amorphous Si40O70 (SiOₓ, x = 1.75), one triplet O2 molecule, most stable site in a single supercell, center 2.97 Å from the nearest unperturbed host atom, shortest guest–host distance d(O–O) = 3.02 Å by PBE0-D3(BJ) on r2SCAN+rVV10 geometries (remark: not checked against measurements; the glass is a bond-switching model; the search can miss sites where the gas takes an electron or reacts) -> solution energy (relative to the free gas, negative if bound) -0.20 eV
gaseous GaH2(OSiMe3), name: dihydrido(trimethylsiloxo)gallium by binary-encounter-Bethe (BEB) theory on G0W0 levels//ωB97X-D3(BJ) (remark: not checked against measurements) -> electron energy at the peak of the ionisation cross section 74 eV
gallium zinc oxide (amorphous, 2 Ga per 1 Zn), Zn atom (bonded to 4 O; 3.83 Å from the defect) at interstitial H (charge -1; as H on metal; nearest metals Zn at 1.7 Å, Ga at 1.7 Å, Ga at 2.8 Å, Ga at 3.0 Å and Ga at 3.4 Å) by r²SCAN (remark: such values missed their lab check; a learned potential made the glass; usually not the lowest form at this charge) -> QCC C_Q for Zn-67 15.3 MHz, asymmetry parameter η of the electric field gradient tensor 0.87
α-GeSe, gold substitutional on germanium (Au_Ge) by r2SCAN+rVV10 -> Bader charge of the Au atom in charge state 0 0.04 e, Bader charge of the Au atom in charge state -1 -0.04 e, Bader charge of the Au atom in charge state -3 -0.35 e
rhombohedral ZnInGaO4 (No. 160), arsenic substitutional on oxygen (As_O), ordered structure, O site coordinated by 1 Ga and 3 Zn, neutral charge state, 1 unpaired electron by r²SCAN -> distance of the arsenic atom from its nominal lattice position 0.25 Å
product complex of the gas-phase silylation Cu(dmap)2 + Si2H6 → Cu(SiH3)(dmap) + SiH3OCH(CH2N(CH3)2)(CH3), doublet; dmap: 1-dimethylamino-2-propoxide by ωB97X-D3(BJ) -> Si–O distance (bond formed in the reaction) 1.65 Å, MBO of the Si–O bond that forms in the reaction 1.05
the reaction Ni(acac)* → Ni* + acac* on Al-terminated NiAl(100), acac: acetylacetonate by optB88-vdW//rev-vdW-DF2 (remark: this method puts whole depositions too far uphill) -> reaction energy with each species adsorbed separately -0.51 eV
amorphous indium gallium zinc oxide with an atomic ratio of In:Ga:Zn = 3:2:1, O atom (bonded to 2 In and 1 Zn; 3.61 Å from the defect) at an O vacancy (charge +2; the missing O was bonded to 1 In, 2 Ga and 1 Zn; nearest metals In at 2.3 Å, Ga at 2.3 Å, Ga at 2.4 Å, Zn at 2.9 Å and Ga at 3.0 Å) by r²SCAN (remark: not checked against measurements; a learned potential made the glass; without the cell's charged background, about 0.2 eV higher per unit of positive charge; with the core hole its sign may differ) -> O 1s binding energy shift without final-state effects, relative to the O average in the defect-free film 0.00 eV, initial-state contribution to the O 1s binding energy shift, referenced to the same atom with no defect present 0.20 eV
hydroxylated wurtzite ZnO(0001) surface with a bridging OH density of 5.6 nm⁻², reaction O-H* + Ti(OiPr)4 → O-Ti(OiPr)3* + iPrOH (first ligand exchange), 1.08 nm² surface cell by transition-state theory on r2SCAN+rVV10 (remark: this method missed its lab check on barriers; crowded by its periodic images; the polar slab has an unscreened field; the products lie above the transition state) -> log10 k_ads→TS (k in s⁻¹) at 100 °C 2.5, log10 k_ads→TS (k in s⁻¹) at 200 °C 4.6, log10 k_ads→TS (k in s⁻¹) at 300 °C 6.0, log10 k_ads→TS (k in s⁻¹) at 400 °C 7.0
diamond-cubic Ge (No. 227), substitutional platinum atom (Pt_Ge), at the measured lattice, charge -1, spin 1/2, about Cs symmetry, nucleus: Ge with 4 Ge at 2.44 to 2.46 Å, 3.87 Å from the atom with the most spin, mean of 2 alike by DD-PBE0 on HSE06 geometries (remark: sensitive to the k-mesh) -> N↑ − N↓ in the atom's Voronoi cell 0.020 electrons
polar Pca2_1 ZrO2(001) slab between the Ti faces of two TiN(111) electrodes shorted together, 8 cation planes thick, rock-salt TiN strained to fit the film, abrupt single-domain model, polarization counted from cubic fluorite, polarized from bottom to top, with one O moved from the film's outermost layer into the electrode at the bottom interface, one per 80 Å², neutral cell, planes counted from the interface that the polarization points away from by r2SCAN+rVV10 (remark: not checked against measurements; an electrode reconstructed; the defect may be spread over several sites) -> defect-induced band shift in cation layer 7 with respect to the Fermi level 0.01 eV, defect-induced band shift in cation layer 8 with respect to the Fermi level 0.00 eV
isolated Au adatom on Ir(100) by RPBE (remark: the same calculation in r2SCAN+rVV10 missed its lab check on barriers) -> lowest hopping diffusion barrier 0.455 eV
aqueous reaction HF + H16GeO2Si9 (SMILES O[Si]1(O)[SiH]2[SiH2][SiH]3[SiH2][SiH]([SiH2]2)[SiH2][GeH]1[SiH2]3) → H17FGeO2Si9 (SMILES O[Si](O)(F)[SiH]1[SiH2][SiH]2[SiH2][GeH2][SiH2][SiH]([SiH2]2)[SiH2]1), in pure water, 1 M undissociated molecules, continuum solvation only by LC-ωPBE-D3(BJ)/SMD//B3LYP-D4 (remark: checked against only a few measurements; the continuum hydrates HF too weakly) -> ΔG_rxn at 25 °C -82.4 kJ/mol
Si-doped wurtzite ZnO with Si on 2.08% of cation sites and charge-compensating vacancies on 2.08% of cation sites, zero stress, single Zn46SiO48 SQS, homogeneous polarization switching via the nonpolar h-BN-like phase by HSE06 on r2SCAN+rVV10 geometries (remark: not checked against measurements) -> ferroelectric switching energy barrier 122.1 meV per formula unit
Al(C2H5)3* on I-precovered Al-terminated γ-TiAl(110) (6.6 I per nm²), surface cell area 1.37 nm² by optB88-vdW//rev-vdW-DF2 (remark: the same calculation in rev-vdW-DF2 missed its lab check on clean surfaces; the surface itself rearranges; an adsorbed state may be short-lived; it may split as it lands; may include a further rebuilding of the surface; it binds differently on the clean surface) -> adsorption energy difference from the bare surface (positive if weaker) 0.21 eV
amorphous indium gallium zinc oxide with an atomic ratio of In:Ga:Zn = 10:1:1, In atom (bonded to 5 O and 1 H; to 5 O without the defect; 1.97 Å from the defect) at interstitial H (charge -1; as H on metal; nearest metals In at 1.9 Å, In at 2.0 Å, Zn at 2.5 Å, In at 3.0 Å and In at 3.6 Å) by r²SCAN (remark: such values missed their lab check, which had only other elements; a learned potential made the glass; usually not the lowest form at this charge) -> ¹¹⁵In quadrupolar coupling constant C_Q 196 MHz, asymmetry parameter η of the electric field gradient tensor 0.84
reaction Si2H6* → SiH3SiH2* + H* on Si-terminated MnP-type RhSi(011) (axes b < a < c) precovered with 4.4 CH2CHCH2 per nm², surface cell area 1.58 nm² by RPBE//rev-vdW-DF2 (remark: an adsorbed state may be short-lived; the barrier may be too high, as the path starts above the reactants' lowest state; the layer rearranges into a higher form than its reference, and a lower one may exist; the saddle is mainly another motion than the bond's breaking; the reactant is unbound in this method, so this means little) -> transition-state energy relative to the adsorbed reactant 2.22 eV
Mo(110) with O occupying threefold hollows at half-monolayer coverage, (2×1), band of the O-H stretch of OH bonded to three Mo (one mode per cell) at the reacting site after the step H2O → OH* + H* (H2O dissociates at a bond to H), cell area 1.1 nm² by r2SCAN+rVV10 (remark: the product may have lower forms) -> mean bond distance of the stretching bonds 0.969 Å, Cartesian IFC between the bonded atoms in the bond direction 46.5 eV/Å²
bare m-HfO2(-111) surface, C atom (in C4H10Ga; bonded to 3 H and C; 2.2 Å above the adsorbate-free surface's top heavy atom) of the adsorbed product of the step GaEt3 → GaEt2* + Et*, at a coverage of 0.76/nm² by PBEsol ΔSCF on r2SCAN+rVV10 geometries (remark: its lab check passed, but had no case like this; the product may have lower forms) -> C 1s BE (vs. E_vac of the adsorbate-free surface, one-point calibration to experiment) 289.67 eV
cubic C (No. 227), substitutional ruthenium atom (Ru_C), charge +1, spin 1/2, about D2d symmetry, nucleus: Ru with 12 C at 1.82 to 2.58 Å, part of the defect and with the most spin by PBEsol on HSE06 geometries (remark: another electronic state than HSE06's; not a gapped ground state in this method) -> N↑ − N↓ in the atom's Voronoi cell 0.314 electrons
c-Si, carbon interstitial complexed with a substitutional zinc atom (C_i–Zn_Si), spin magnetic moments of 1 and 0 μB in charge states -1 and -2, respectively, metastable in charge state -1 by r²SCAN (remark: the same atoms are lower as another defect; such barriers missed their lab check, and real ones can be far lower) -> classical electron capture barrier at charge -1 from the configuration coordinate diagram 0.02 eV, E_b (Marcus), electron capture, q = -1 0.02 eV, Marcus barrier for hole capture in charge state -2 1.51 eV
product complex of the gas-phase ligand exchange Ru(CH2CHCH2)2(cod) + BH3 → RuH(CH2CHCH2)(cod) + BH2CH2CHCH2, singlet; cod: 1,5-cyclooctadiene by PBE0-D3(BJ)//ωB97X-D3(BJ) (remark: not checked against measurements) -> enthalpy relative to the separated reactants at 298 K -112.9 kJ/mol
Si vacancy with added H near the interface of HfO2/SiO2 on Si0.75Ge0.25(001) strained to Si, Si0.75Ge0.25 side, 3.1 Å from interface 1, i.e. the upper (001) face of Si0.75Ge0.25 meeting SiO2 by HISS (remark: one site in one model; shallow levels aren't counted) -> q(E_F = E_VBM), Si0.75Ge0.25 0.00 e, favored charge state under n-type-limit conditions, E_F = E_C of Si0.75Ge0.25 -1 e
OH-terminated α-Al2O3(0001) with 15.3 bridging OH nm⁻², band of the antisymmetric Si-C stretch of CH3 bonded to Si (mixed with the Al-O stretch of OH bonded to two Al; 2 modes per cell) at the reacting site before the step O-SiMe3* + Al2Me6 → O-Al2Me5* + SiMe4 (earlier: SiMe3(NMe2) binds at O-H and loses NMe2 as HNMe2), cell area 1.4 nm² by r2SCAN+rVV10 -> mean bond distance of the stretching bonds 1.881 Å, Cartesian IFC between the bonded atoms in the bond direction 13.9 eV/Å², contrib. of named motion to band 45 %
the aqueous reaction H2O2 + SiF2(OH)(CH2SiH3) → H2O + SiF2(OH)(OCH2SiH3), undissociated molecules at 1 mol/L in pure water, no explicit solvent by PBE0-D3(BJ)/SMD//B3LYP-D4 (remark: checked against only a few measurements) -> ΔG_rxn at 25 °C -288.9 kJ/mol
beta-Ga2O3 (C2/m), interstitial Au by r²SCAN -> Bader charge of the Au atom in charge state -1 -0.41 e
the reaction Rh(MeCp)(chd)* → Rh(cyclo[C(CH2)CHCHCHCH])(chd)* + H* on Rh(111) precovered with 1.3 (MeCp) per nm², 1.57 nm² cell, chd: 1,3-cyclohexadiene by harmonic transition-state theory on rev-vdW-DF2 (remark: this method missed its lab check on clean surfaces' barriers; may be too fast, as any rise to the separated fragments isn't counted) -> log10 of the forward rate constant in s⁻¹ at 200 °C 9.7, log10 of the forward rate constant in s⁻¹ at 300 °C 10.2, log10 of the forward rate constant in s⁻¹ at 400 °C 10.6
N dangling bond (backed by three Ga) with added OH near the interface of Si3N4 on the polar faces of GaN, 1.0 Å deep in GaN, interface 2, N-face (000-1) GaN/Si3N4 by HSE06 (remark: one site in one model; the site was built around H, so may be tight; a lower structure may be missing; a nearby site is lower; a lower state of another sort isn't counted; its depth differs with its charge; not checked against measurements) -> E_pass with O2 and H2 molecules, E_F at midgap of GaN, negative means exothermic -1.41 eV, H2O-based passivation reaction energy with 1/2 H2 by-product (negative if exothermic), Fermi energy at mid-gap of GaN 1.21 eV
ZnS (P63mc), wurtzite structure, in shear on (0001) along [1-100], other stresses relaxed by GGA-PBEsol (remark: not checked against measurements) -> engineering shear strain γ at the ideal shear strength 28 %
the transition state of the gas-phase ligand exchange TiCpCl3 + Al(CH3)3 → Ti(CH3)Cl3 + Al(CH3)2Cp, singlet path, step 2 of 2 by ωB97X-D3(BJ) -> distance between the Ti and C atoms whose bond is broken in the reaction 3.81 Å, Ti–C Mayer BO (bond cleaved in the reaction) 0.02, distance between the Al and C atoms whose bond is broken in the reaction 2.54 Å, Al–C Mayer BO (bond cleaved in the reaction) 0.28, Ti–C distance (bond formed in the reaction) 2.03 Å, MBO of the Ti–C bond that forms in the reaction 1.09
[Zr(C5H7O2)2(OH)2](aq), distorted octahedral, singlet, ligand bound by 4 carbonyl O; ligand, in any protonation state: acetylacetonate by ωB97M-V/SMD//B3LYP-D4 with no outer waters -> lowest Wiberg bond order from Zr to the ligand's carbonyl O 0.41, highest Wiberg bond order from Zr to the ligand's carbonyl O 0.50, WBI(Zr–OH) 0.89
near-interface Si dangling bond (two C and one O back-bonds) at SiO2/3C-SiC(001), 0.8 Å into the 3C-SiC from interface 1, total charge 0, reaction: Si• + H2O → Si-OH + H by r2SCAN+rVV10 + transition-state theory with a kT/h prefactor (remark: one path at one site in one model; the bonds that change differ from those named; a higher saddle may be missing; more than one step, with one saddle converged; the products have a lower arrangement; not checked against measurements) -> log10 of the reverse-reaction rate per second with zero-point vibrational energy correction, 125 °C 5.1, log10 of the reverse-reaction rate per second with zero-point vibrational energy correction, 400 °C 8.5